Simulation summary

[r²SCAN+U] triclinic MnWO3F3 [#1]: K_0 = 31 GPa
[r2SCAN meta-GGA] orthorhombic Ti3Sn: K_0 = 117 GPa